DFT results

F2 adsorbed on Si(100)-(2×1), with one Cl on each dimer atom, coverage 0.85 per nm², intact by rev-vdW-DF2//r2SCAN+rVV10 (remark: not checked against measurements; at best metastable, as a reacted form is lower in r2SCAN+rVV10) => adsorption energy (negative if bound) -0.12 eV
C2F6 adsorbed on α-cristobalite SiO2(101) with 4.9 single silanols per nm², coverage 0.61 per nm², intact by rev-vdW-DF2//r2SCAN+rVV10 (remark: the same calculation in r2SCAN+rVV10 missed its lab check) => adsorption energy (negative if bound) -0.22 eV
GaEt3 adsorbed on amorphous Al2O3 with 7.2 OH per nm², molecular adsorbate, areal density 0.90 nm⁻² by r2SCAN+rVV10 (remark: not checked against measurements; one small patch, and a learned potential made the glass; the surface is metastable, as it has a lower form) => adsorption energy (negative if bound) -1.48 eV
CO adsorbed on the Ru(0001) surface precovered with 3.9 × 10^14 N atoms/cm², lateral cell area: 1.02 nm² by r2SCAN+rVV10//rev-vdW-DF2 (remark: the same calculation in rev-vdW-DF2 missed its lab check on clean surfaces; the search may have missed a lower arrangement of the layer) => adsorption energy E_ads (negative = bound) -2.05 eV, adsorption energy penalty vs. the clean surface (positive = weaker binding) 0.17 eV
PH3/β-Si3N4(0001) with 6.0 F nm⁻² and 6.0 NH nm⁻², molecular adsorbate, areal density 0.67 nm⁻² by HSE06-D3//r2SCAN+rVV10 (remark: not checked against measurements) => adsorption energy (negative if bound) -0.36 eV
atomic N adsorbed on bare hexagonal La2O3(0001), coverage of 0.83 × 10¹⁴ cm⁻² by r2SCAN+rVV10 (remark: not checked against measurements; a bond of the surface opens) => adsorption energy (negative if bound) -1.98 eV, adsorption energy E_ads, with ½ E(N2) as the adsorbate reference 2.81 eV
cyclo[CH2CH2CH2CHCH] adsorbed on Ir(211) by optB88-vdW//rev-vdW-DF2 (remark: the same calculation in rev-vdW-DF2 missed its lab check) => adsorption energy E_ads (negative = bound) -2.13 eV, ΔE_form (ref. CH4(g) and H2(g)) 2.67 eV
CHF3 adsorption complex on hydroxylated m-HfO2(-111) (2.3 terminal OH/nm², 2.3 bridging OH/nm², 2.3 H2O/nm²), molecular adsorbate, areal density 0.76 nm⁻² by rev-vdW-DF2//r2SCAN+rVV10 (remark: not checked against measurements) => adsorption energy (negative if bound) -0.43 eV